{"compound": "Si2N2O", "space_group": "Cmc21", "system": "Co on Si's site, in its lowest form at each charge", "method": "hybrid DFT (HSE06)", "remark": "the supercell may bias an open shell's anisotropy; not checked against measurements", "(0/-1) charge transition level above the VBM at -1.5% hydrostatic volume change [eV]": 1.342, "(0/-1) charge transition level above the VBM at +1.5% hydrostatic volume change [eV]": 1.251, "defect level E(0/-1) − E_v, (001) biaxial strain of -2% [eV]": 1.437, "defect level E(0/-1) − E_v, (001) biaxial strain of +2% [eV]": 1.193, "CTL (0/-1) referenced to the valence band edge at -1% strain, uniaxial loading along [100] [eV]": 1.336, "CTL (0/-1) referenced to the valence band edge at +1% strain, uniaxial loading along [100] [eV]": 1.250}